{"compound": "monoclinic CuPd₂Te₄", "space_group": "C2/m", "method": "r²SCAN", "Vzz at the Cu nucleus [×10²¹ V/m²]": -2.04, "asymmetry parameter η of the Cu EFG tensor": 0.01, "modulus of the copper nuclear quadrupole coupling e²Qq/h [MHz]": 10.8, "highest zero-field quadrupole resonance frequency of the Cu nuclei [MHz]": 5.42}
{"compound": "rhombohedral Zr₇PS₁₂", "space_group": "R3̄", "method": "r²SCAN", "Vzz at the P nucleus [×10²¹ V/m²]": -1.14, "asymmetry parameter η of the P EFG tensor": 0.00}
{"compound": "rhombohedral K₄Rh₃IrSe₈", "space_group": "R3̄m", "method": "r²SCAN", "Vzz at the Rh nucleus [×10²¹ V/m²]": 2.25, "asymmetry parameter η of the Rh EFG tensor": 0.04}
{"compound": "rhombohedral C₁₈H₆Mg₃O₁₂", "space_group": "R3̄", "method": "r²SCAN+rVV10", "Vzz at the H nucleus [×10²¹ V/m²]": 2.75, "asymmetry parameter η of the H EFG tensor": 0.02, "modulus of the hydrogen nuclear quadrupole coupling e²Qq/h [MHz]": 0.190, "highest zero-field quadrupole resonance frequency of the H nuclei [MHz]": 0.144}
{"compound": "rhombohedral K₂PbSnCl₆", "space_group": "R3", "method": "r²SCAN+rVV10", "Vzz at the Pb nucleus [×10²¹ V/m²]": -5.88, "asymmetry parameter η of the Pb EFG tensor": 0.00, "Vzz at the Sn nucleus [×10²¹ V/m²]": -4.75, "asymmetry parameter η of the Sn EFG tensor": 0.00}
{"compound": "orthorhombic Y₃MgRh₂", "space_group": "Ibam", "method": "r²SCAN", "Vzz at the Mg nucleus [×10²¹ V/m²]": -3.26, "asymmetry parameter η of the Mg EFG tensor": 0.14, "modulus of the magnesium nuclear quadrupole coupling e²Qq/h [MHz]": 15.7, "highest zero-field quadrupole resonance frequency of the Mg nuclei [MHz]": 4.68, "Vzz at the Rh nucleus [×10²¹ V/m²]": -8.39, "asymmetry parameter η of the Rh EFG tensor": 0.45}
{"compound": "monoclinic Sr₄Ga₂Si₅", "space_group": "P2/m", "method": "r²SCAN", "Vzz at the Ga nucleus [×10²¹ V/m²]": 5.80, "asymmetry parameter η of the Ga EFG tensor": 0.58, "modulus of the gallium nuclear quadrupole coupling e²Qq/h [MHz]": 24.0, "highest zero-field quadrupole resonance frequency of the Ga nuclei [MHz]": 12.7}
{"compound": "hexagonal Hf₄Ti₃", "space_group": "P6₃/m", "method": "r²SCAN", "Vzz at the Ti nucleus [×10²¹ V/m²]": 0.83, "asymmetry parameter η of the Ti EFG tensor": 0.91, "modulus of the titanium nuclear quadrupole coupling e²Qq/h [MHz]": 4.95, "highest zero-field quadrupole resonance frequency of the Ti nuclei [MHz]": 0.965}
{"compound": "monoclinic ZnNi₂O₃(O₂)", "space_group": "C2/m", "method": "r²SCAN+U", "Vzz at the Zn nucleus [×10²¹ V/m²]": -8.00, "asymmetry parameter η of the Zn EFG tensor": 0.38, "modulus of the zinc nuclear quadrupole coupling e²Qq/h [MHz]": 23.6, "highest zero-field quadrupole resonance frequency of the Zn nuclei [MHz]": 6.89}
{"compound": "La2Pd5Cu2Ag", "space_group": "P4/mbm", "method": "r²SCAN", "Vzz at the La nucleus [×10²¹ V/m²]": 2.76, "asymmetry parameter η of the La EFG tensor": 0.32, "modulus of the lanthanum nuclear quadrupole coupling e²Qq/h [MHz]": 13.7, "highest zero-field quadrupole resonance frequency of the La nuclei [MHz]": 2.91, "Vzz at the Cu nucleus [×10²¹ V/m²]": -8.05, "asymmetry parameter η of the Cu EFG tensor": 0.35}
{"compound": "Mn2Pd9In", "space_group": "P4/mmm", "method": "r²SCAN", "Vzz at the Mn nucleus [×10²¹ V/m²]": -0.10, "asymmetry parameter η of the Mn EFG tensor": 0.00, "modulus of the manganese nuclear quadrupole coupling e²Qq/h [MHz]": 0.793, "highest zero-field quadrupole resonance frequency of the Mn nuclei [MHz]": 0.238, "Vzz at the In nucleus [×10²¹ V/m²]": 0.21, "asymmetry parameter η of the In EFG tensor": 0.00}
{"compound": "tetragonal GaSnSe₂", "space_group": "I4/mcm", "method": "r²SCAN+rVV10", "Vzz at the Se nucleus [×10²¹ V/m²]": -9.26, "asymmetry parameter η of the Se EFG tensor": 0.59}